When Nb on Si's site in diamond cubic Si [Fd-3m] (net spin 1 μB at charge 0 and 2 μB at charge -1) is calculated with r2SCAN (remark: such energies were too low in their lab check), the vertical emission energy if radiative (electron capture at charge 0) is 0.36 eV, the vertical photoionization energy (electron release from charge -1) is 0.42 eV, the vertical emission energy if radiative (hole capture at charge -1) is 0.35 eV and the vertical photoionization energy (hole release from charge 0) is 0.41 eV.